compound & symmetry & case & theory & result \\
\hline
InAlSn2O6 & R3 & - & PBEsol & hole eff. mass (directional harmonic avg.) 2.227 mₑ \\
cubic BaTiO3 & Pm-3m & +5.4% shear strain between [001] and [110] & r²SCAN & hole eff. mass (directional harmonic avg.) 0.602 mₑ; E$_{strain}$ 15.36 meV atom⁻¹; shear stress σ$_s$ 7.136 GPa \\